1. SrSc2Pt3 in P4/mmm, (110) surface, slab: large: r2SCAN OH adsorption energy (r2SCAN) -1.90 eV, OOH adsorption energy (r2SCAN) 1.46 eV, ΔEad(OH) − ΔEad(OOH) from DFT with r²SCAN -3.365 eV
2. AgIrTe4 in P2/m, (100) surface, slab: large: r2SCAN OH adsorption energy (r2SCAN) 0.26 eV, OOH adsorption energy (r2SCAN) 3.70 eV, ΔEad(OH) − ΔEad(OOH) from DFT with r²SCAN -3.437 eV
3. rhombohedral Cu3O2 in R-3m, (11-20) slab: r2SCAN OH adsorption energy (r2SCAN) 0.88 eV, OOH adsorption energy (r2SCAN) 4.22 eV, ΔEad(OH) − ΔEad(OOH) from DFT with r²SCAN -3.342 eV
4. orthorhombic In5Ag2Sr in Immm, (1 0 3) slab: r2SCAN OH adsorption energy (r2SCAN) -0.65 eV
5. RhPtBe2 in Fm-3m, (110) surface: r2SCAN OH adsorption energy (r2SCAN) -1.17 eV, OOH adsorption energy (r2SCAN) 2.77 eV, ΔEad(OH) − ΔEad(OOH) from DFT with r²SCAN -3.941 eV
6. monoclinic ZnNi2O5 in C2/m, (2 0 -1) slab: r2SCAN OH adsorption energy (r2SCAN) 1.25 eV, OOH adsorption energy (r2SCAN) 5.22 eV, ΔEad(OH) − ΔEad(OOH) from DFT with r²SCAN -3.962 eV
7. epsilon-Ti2N in P42/mnm, (111) surface, slab: large: r2SCAN OH adsorption energy (r2SCAN) -2.866 eV
8. MgIr2B2 in Fddd, (111) surface, slab: large: r2SCAN OH adsorption energy (r2SCAN) -1.04 eV, OOH adsorption energy (r2SCAN) 2.39 eV, ΔEad(OH) − ΔEad(OOH) from DFT with r²SCAN -3.426 eV
9. Sc6Rh5 in Immm, (001) surface: r2SCAN OH adsorption energy (r2SCAN) -2.01 eV, OOH adsorption energy (r2SCAN) 1.64 eV, ΔEad(OH) − ΔEad(OOH) from DFT with r²SCAN -3.651 eV
10. Ca2RhZn6 in P-3m1, (10-10) surface, slab: large: r2SCAN OH adsorption energy (r2SCAN) -1.39 eV
11. orthorhombic InNi2Sm2 in Cmmm, (0 1 0) slab: r2SCAN OH adsorption energy (r2SCAN) -1.87 eV, Cl adsorption energy (r2SCAN) -2.78 eV, r2SCAN adsorption energy of Cl relative to that of OH -0.911 eV
12. Ti4N5 in I4/m: r2SCAN (remark: −0.74 eV on another face) OH adsorption energy (r2SCAN) -0.52 eV
13. cubic LuH2, (1 1 1) slab, slab: large: r2SCAN OH adsorption energy (r2SCAN) -1.59 eV, OOH adsorption energy (r2SCAN) 2.38 eV, ΔEad(OH) − ΔEad(OOH) from DFT with r²SCAN -3.964 eV
14. orthorhombic CdNi2Tb2 in Cmmm, (0 1 0) slab: r2SCAN OH adsorption energy (r2SCAN) -1.97 eV, Cl adsorption energy (r2SCAN) -2.77 eV, r2SCAN adsorption energy of Cl relative to that of OH -0.802 eV
15. orthorhombic Ga2Pt2Mg in Pmmn, (0 1 1) slab: r2SCAN OH adsorption energy (r2SCAN) -1.28 eV, OOH adsorption energy (r2SCAN) 2.19 eV, ΔEad(OH) − ΔEad(OOH) from DFT with r²SCAN -3.466 eV
16. tetragonal Cu2TlTe2 in I4/mmm, (0 0 1) slab: r2SCAN OH adsorption energy (r2SCAN) 0.45 eV, OOH adsorption energy (r2SCAN) 3.86 eV, ΔEad(OH) − ΔEad(OOH) from DFT with r²SCAN -3.406 eV
17. hexagonal Al3Zr2C4 in P63/mmc, (0001) slab: r2SCAN OH adsorption energy (r2SCAN) -1.95 eV, Cl adsorption energy (r2SCAN) -2.49 eV, r2SCAN adsorption energy of Cl relative to that of OH -0.537 eV
18. tetragonal Cu2ZrSi2 in I4/mmm: r2SCAN OH adsorption energy (r2SCAN) -0.90 eV, Cl adsorption energy (r2SCAN) -1.61 eV, r2SCAN adsorption energy of Cl relative to that of OH -0.709 eV
19. tetragonal Zn5Ni2 in P4/mbm: r2SCAN OH adsorption energy (r2SCAN) -0.80 eV, Cl adsorption energy (r2SCAN) -1.58 eV, r2SCAN adsorption energy of Cl relative to that of OH -0.785 eV